formula, space group, system, functional, remark, result, expt.
monoclinic Fe2Al3, "C2/m, #12", (301) slab, r2SCAN meta-GGA, -, WF 4.37 eV, -
monoclinic PdCuAu3, "C2/m, #12", -, r2SCAN meta-GGA, -, E_form -0.07 eV per atom, -
monoclinic GdRuO4, "C2/c, #15", -, r2SCAN meta-GGA, -, compression modulus 164 GPa, -
monoclinic Pd2GaGe, "P2_1/m, #11", (11-1) slab, r2SCAN meta-GGA, -, surface energy γ 1.23 J m-2, -
Ca4CdO5, I4/m, -, r2SCAN meta-GGA, -, E_form -2.84 eV per atom, -
orthorhombic Tl2Sr4O7, "Cmcm, #63", -, r2SCAN meta-GGA, -, magnetic moment per atom 0.00 Bohr magnetons per atom, -
monoclinic VO(SO4), "Cc, #9", -, r2SCAN+U+rVV10, -, calculated direct band gap 1.45 eV, -
monoclinic V3O7, "C2, #5", -, r2SCAN meta-GGA, the magnetic order is undecided, "maximum atomic magnetic moment μ_max 0.49 Bohr magnetons; magnetisation μ0M 0.10 T; absolute value of the spin polarization at EF 70 %; lowest energy among non-FM spin configurations, referenced to FM 0.0 meV per magnetic atom", -
Sr3SnSeS3, R3m, neutral Se vacancy, r2SCAN meta-GGA, -, total magnetic moment difference (cell with one vacancy minus perfect cell) 0.00 Bohr magnetons, -
AgAu2Al3O6, C2/m, -, r2SCAN meta-GGA, -, atomic volume 11.1 Å³/atom, -
cubic ordered InSb0.125As0.875, "F-43m, #216", -, HSE06+D3, -, calculated electronic band gap 0.39 eV, -
NiIrGe2, P21/m, "(011) surface, no spin", r2SCAN+rVV10, -, surface energy γ 1.73 J m-2, -
rhombohedral Sc2CSb, "R-3m, #166", -, r2SCAN meta-GGA, -, density 5.14 g/cm3; E_compound − E_competing phases 18 meV atom⁻¹; cohesive energy Ec 5.40 eV per atom; density of states at the Fermi energy 0.27 per eV per atom, -
tetragonal Pd9Zn9Si2, "I4mm, #107", -, r2SCAN meta-GGA, -, shear modulus μ 34 GPa; elastic modulus 95 GPa, -
beta-CoAl, -, -, r2SCAN meta-GGA, -, E_form -0.54 eV per atom, "formation enthalpy -110.5 kJ/mol (cubic, 298 K)"
Ti9N7, C2/m, -, r2SCAN meta-GGA, -, elastic modulus 349 GPa, -